First-principles data

Compound	Space group	Case	Theory	Remark	Result
cleavage of the Si–O bond by aqueous F⁻ in the Si(OH)F$_{2}$-OSiH$_{3}$ cluster model of SiO$_{2}$	-	2 additional explicit H₂O, etchant at 1 mol L⁻¹, associative reaction path	LC-ωPBE-D3(BJ)/SMD//B3LYP-D4	this method missed its lab check; in ωB97M-V/SMD it lies below a neighboring minimum, so is no barrier from that side	free energy of the second transition state (formation of the Si–O bond) relative to the isolated reactants at 25 °C 11.6 kJ/mol
Ti$_{2}$CN	I4$_{1}$/amd	neutral V$_\text{N}$, with pure nitrogen as the reservoir for the removed atom	r2SCAN+rVV10 on rescaled r2SCAN geometries	not checked against measurements	defect formation energy 3.19 eV
the gas-phase reaction NbHF4 → NbF4 + H	-	-	CCSD(T)//PBE0-D3(BJ)	not checked against measurements	ΔH$_{diss}$(298 K) of the bond 234.7 kJ/mol
m-ZrO$_{2}$	-	F$_\text{i}$, spin magnetic moments of 2 and 1 μB in charge states +1 and 0, respectively, metastable in charge state +1	HISS	the same atoms are lower as another defect; such values missed their lab check	energy released on relaxing charge state +1 from the equilibrium geometry of charge state 0 to its own 1.04 eV; HR factor, q = +1, starting at the q = 0 geometry 25; energy of the effective phonon mode at charge +1, 1D configuration coordinate for the +1/0 transition 35 meV; energy released on relaxing charge state 0 from the equilibrium geometry of charge state +1 to its own 1.42 eV; HR factor, q = 0, starting at the q = +1 geometry 33; energy of the effective phonon mode at charge 0, 1D configuration coordinate for the +1/0 transition 38 meV
HfSiO4	I41/amd	vacancy of Hf, charge +1, spin 1/2, about C1 symmetry, nucleus: O with 1 Si at 1.63 Å and 2 Hf at 2.12 to 2.33 Å, 2.68 Å from the atom with the most spin	r2SCAN on HSE06 geometries	the state is in doubt	eQV_zz/h at the ¹⁷O nucleus 2.76 MHz; net unpaired spin inside the atomic Voronoi polyhedron 0.053 electrons
ZrSi	Cmcm	Si-rich by 0.2 at.%	RPBE + transition-state theory with r2SCAN vibrations	the same calculation in r2SCAN missed its lab check on diffusion in compounds; a lower path may exist	-d ln D/d(1/k$_{BT}$) at 300 °C, D being the net-transport (not tracer) diffusivity of Zr along b 3.58 eV; log10 D_Zr (cm²/s) at 100 °C, ∥ b, net transport, not tracer -53.0; log10 D_Zr (cm²/s) at 300 °C, ∥ b, net transport, not tracer -36.1; log10 D_Zr (cm²/s) at 400 °C, ∥ b, net transport, not tracer -31.4
Ir$_{3}$Ge$_{7}$	Im-3m	crystal structure from r2SCAN	LAK	its Fermi surface is small, so slight doping could change this greatly	specific Sharvin conductance, (001) plane 0.0278 ×10¹⁵ S/m²; specific Sharvin conductance, (110) plane 0.0272 ×10¹⁵ S/m²; specific Sharvin conductance, (111) plane 0.0272 ×10¹⁵ S/m²
beta-Si$_{3}$N$_{4}$	P6$_{3}$/m	Mg$_\text{Si}$-Mg$_\text{Si}$ pair, charge -2, C1 symmetry, local vibrational mode: the 2nd highest of 2 found about its light atoms, mostly of atoms other than the defect's Mg	PBEsol at r2SCAN's lattice	the defect has a further local mode, which wasn't calculated; further local modes may be missing	ν$_{harm}$ 1183 1/cm
pristine Ru(0001)	-	bis(acetylacetonato)dicarbonylruthenium adsorbed on a full inhibitor layer of aniline (bound by aniline → C6H6N* + ½ H2; 1.9 per nm²), less one molecule per cell,, in-plane cell area 1.57 nm²	transition-state theory on optB88-vdW//r2SCAN+rVV10	not checked against measurements; with estimated vibrations	molecular desorption activation energy from the local Arrhenius slope at 250 °C 2.73 eV; lg(k$_{des}$/s⁻¹), molecular desorption, T = 150 °C -12.2; lg(k$_{des}$/s⁻¹), molecular desorption, T = 250 °C -5.9; lg(k$_{des}$/s⁻¹), molecular desorption, T = 350 °C -1.7
MoONCl2 adsorbed on Mo/N-terminated β-Mo2N(001)	-	-	rev-vdW-DF2	this method missed its lab check	formation energy E$_{f}$ with respect to solid molybdenum and gaseous HCl, NH$_{3}$, H$_{2}$O and H$_{2}$ -4.62 eV
isolated neutral Cl–Cr atom pair	-	lowest state identified, spin-unrestricted SCF	scalar-relativistic r2SCAN	-	⟨S²⟩ at 0.5 Å 0.75; ⟨S²⟩ at 0.6 Å 0.76; ⟨S²⟩ at 0.7 Å 0.75; ⟨S²⟩ at 0.8 Å 3.76; ⟨S²⟩ at 0.9 Å 3.76; ⟨S²⟩ at 1 Å 3.76
scission of CH$_{3}$CHCH* into CH$_{2}$CHCH* and H* on the (011) face of IrSi terminated by Si (axes b < a < c)	-	-	harmonic transition-state theory on rev-vdW-DF2	this method missed its lab check on barriers	decadic logarithm of the forward rate coefficient in s⁻¹ at 200 °C 4.0; decadic logarithm of the forward rate coefficient in s⁻¹ at 300 °C 5.7; decadic logarithm of the forward rate coefficient in s⁻¹ at 400 °C 6.8; log₁₀(k_−1/s⁻¹), reverse step, per site with θ = 1 for each reacting adsorbate, T = 300 °C 3.3
SiH$_{2}$ on the Si(100)-(2×1):H surface, one H on every dimer atom	-	coverage 0.85 per nm², reacted: its Si on 2 Si, inserted into a surface bond, and in the surface 1 Si-Si bond opened	rev-vdW-DF2//r2SCAN+rVV10	not checked against measurements; other products may be lower	energy of reactive adsorption from the gas phase, negative for exothermic adsorption -2.96 eV
(21-32) twin grain boundary in WC-structure MoP	-	-	r²SCAN	not checked against measurements	interfacial work of separation 2.66 J/m^2
dissociation of aqueous [WOF$_{4}$(H$_{2}$O)] into H⁺ and [WOF$_{4}$(OH)]⁻	-	-	ωB97M-V/C-PCM//B3LYP-D4 with no outer waters and a literature proton hydration energy	the same calculation in ωB97M-V/SMD missed its lab check	pKa (25 °C) -7.8
MgO	-	Fe$_\text{Mg}$, lowest-energy configuration for each charge state	DD-r2SCAN	the supercell may bias an open shell's anisotropy; not checked against measurements	dE_f/dε_∥ ((001) biaxial strain, tension positive, charge state +1, E$_{F}$ = E$_{VBM}$) -9 meV/%; strain sensitivity of the charged-state formation energy at the VBM, q = +1, uniaxial tensile stress along [110], signed per unit tensile strain -4 meV/%
Hf$_{2}$Si$_{2}$O$_{5}$N$_{2}$ (amorphous)	-	reaction Si-O + HF → Si-F + H-O of one molecule with one Si-O bond, at one 1.64 Å bond picked for a low transition state and for a low product, with the attacked Si bonded to 3 O and 1 N, and the leaving O to 1 Si and 2 Hf at angles of 90° and 138° to the bond	rev-vdW-DF2 on r2SCAN+rVV10 geometries	the same calculation in r2SCAN+rVV10 missed its lab check on reaction energies; a learned potential made the glass; other bonds change too; the search is unsure in glasses with a metal; the attacked bond doesn't fully break	product-state energy with the free molecule plus empty glass as the zero of energy (negative = more stable) -0.86 eV
boron-doped wurtzite Ga$_{0.75}$Sc$_{0.25}$N (12.5% of cation sites)	-	zero pressure, single Ga$_{30}$Sc$_{12}$B$_{6}$N$_{48}$ SQS realization, lowest switching path found with all atoms free to move independently, 48 f.u.	r2SCAN+rVV10	-	volume per cation at the transition state 22.88 Å3; axial ratio c/a of the saddle-point configuration 1.539; theoretical E$_{gap}$ (at the transition state) 2.09 eV
ZnEt2 adsorbed on Si0.5Ge0.5(100)-(2×1), with one H on each dimer atom	-	adsorbed as the whole molecule, 0.82 per square nanometre	r2SCAN+rVV10	one random arrangement of the alloy; at best metastable, as a reacted form is lower in r2SCAN+rVV10	minimum non-bonding separation of adsorbate Zn from surface H 2.40 Å
gaseous CF2BrCF2Br	-	name: 1,2-dibromotetrafluoroethane	r2SCAN-D4//ωB97X-D3(BJ)	this method's mean absolute error is over its lab check's limit	vertical ionization energy 10.61 eV
IrLu$_{3}$	Pnma	r2SCAN-relaxed structure, c < a < b	r2SCAN with spin–orbit coupling	-	(ρ₀λ)_a, constant mean free path 44.0 ×10⁻¹⁶ Ω m²; ρλ along the b axis at constant λ 37.0 ×10⁻¹⁶ Ω m²; c-axis ρ₀λ figure of merit in the constant-mean-free-path approximation 38.2 ×10⁻¹⁶ Ω m²; resistivity × mean free path (constant MFP, based on direction-averaged conductivity) 39.5 ×10⁻¹⁶ Ω m²
SiCl$_{3}$ + OH abstraction channel of the gas-phase O + SiHCl$_{3}$ reaction	-	-	ωB97M-V//ωB97X-D3(BJ)	this method missed its lab check on activation energies	ΔH‡(298 K) relative to separated reactants on the triplet surface 5.6 kJ/mol
Mo	Im-3m	(3 3 -2) facet, stepped surface with (110) terraces, unreconstructed	PBEsol	not checked against measurements	E$_{surf}$ 3.37 J/m^2
Si$_{2}$ON$_{2}$	Cmc2$_{1}$	As$_\text{O}$	r2SCAN with HSE06 band edges	the host's gap may be too narrow; this method missed its lab check	(+1/0) thermodynamic transition level above the valence band edge 1.43 eV; (+1/0) thermodynamic transition level below the conduction band edge 5.19 eV; (0/-1) thermodynamic transition level above the valence band edge 3.25 eV; (0/-1) thermodynamic transition level below the conduction band edge 3.37 eV
amorphous multicomponent oxide with In, Ga and Zn cations in a mole ratio of 2:1:2	-	O atom (bonded to 1 In, 2 Ga and 1 Zn; 3.40 Å from the defect) at an O vacancy holding two H (charge 0; as two H on metals; the missing O was bonded to 2 In, 1 Ga and 1 Zn; nearest metals Zn at 1.9 Å, In at 2.2 Å, Ga at 2.3 Å, In at 2.6 Å and Zn at 3.1 Å)	HSE06 on r2SCAN geometries	such values missed their lab check; a learned potential made the glass; includes a lasting rearrangement of the glass	¹⁷O C_Q -3.58 MHz
the reaction SiClN(CH3)2* → SiN(CH3)2* + Cl* on Si-terminated Mo3Si(110)	-	-	optB88-vdW//rev-vdW-DF2	the same calculation in rev-vdW-DF2 missed its lab check	barrier height from the adsorbed reactant to the transition state 0.57 eV
the gas-phase dissociative electron attachment e⁻ + SiMe3(OEt) → SiMe3 + OEt⁻	-	-	B2GP-PLYP-D3(BJ)//ωB97X-D3(BJ)	not checked against measurements	0 K thermochemical threshold energy 3.42 eV
the gas-phase dissociative electron attachment e⁻ + Si2HCl5 → SiCl3⁻ + SiHCl2	-	parent molecule: pentachlorodisilane	r2SCAN-D4//ωB97X-D3(BJ)	not checked against measurements	0 K thermochemical threshold energy 0.29 eV
amorphous multicomponent oxide with In, Ga and Zn cations in a mole ratio of 1:3:2	-	O atom (bonded to 3 Ga; 3.72 Å from the defect) at an O vacancy holding two H (charge +2; as one H on metal and a hydroxyl; the missing O was bonded to 2 Ga and 1 Zn; nearest metals Ga at 1.7 Å, Zn at 1.9 Å, Ga at 2.5 Å, Ga at 3.1 Å and In at 3.5 Å)	r²SCAN	such values missed their lab check; a learned potential made the glass	¹⁷O C_Q 6.53 MHz; quadrupolar asymmetry parameter η$_{Q}$ 0.58
amorphous multicomponent oxide with In, Ga and Zn cations in a mole ratio of 1:1:4	-	O atom (bonded to 1 In, 1 Ga and 1 Zn; 3.46 Å from the defect) at interstitial H (charge -1; as H on metal; nearest metals In at 1.8 Å, In at 2.0 Å, Zn at 3.0 Å, Zn at 3.0 Å and Zn at 3.2 Å)	r²SCAN	not checked against measurements; a learned potential made the glass; usually not the lowest form at this charge; includes a lasting rearrangement of the glass; without the cell's charged background, about 0.2 eV higher per unit of positive charge; with the core hole its sign may differ	initial-state O 1s core-level binding energy shift relative to the O average in the defect-free film 0.09 eV; initial-state O 1s core-level shift (CLS) from the same atom's binding energy in the pristine structure 0.05 eV
initially clean Ge(100)-p(2×2) with buckled dimers after adsorption of 6.3 Br atoms per nm²	-	1.28 nm² slab cell	r2SCAN+rVV10	this method missed its lab check on level shifts	shift of the vacuum level from the unmodified surface, relative to the potential deep in the slab 1.04 eV
low-density a-InGaZnO$_{4}$ (ρ = 5.53 g/cm³)	-	O atom (bonded to 1 In, 1 Ga and 1 Zn; 3.76 Å from the defect) at interstitial H (charge -1; as H on metal; nearest metals In at 1.8 Å, In at 2.3 Å, Ga at 3.2 Å, Zn at 3.5 Å and Ga at 3.5 Å)	r²SCAN	not checked against measurements; a learned potential made the glass; usually not the lowest form at this charge; without the cell's charged background, about 0.2 eV higher per unit of positive charge; with the core hole its sign may differ	initial-state O 1s core-level binding energy shift relative to the O average in the defect-free film -0.29 eV; initial-state O 1s core-level shift (CLS) from the same atom's binding energy in the pristine structure 0.00 eV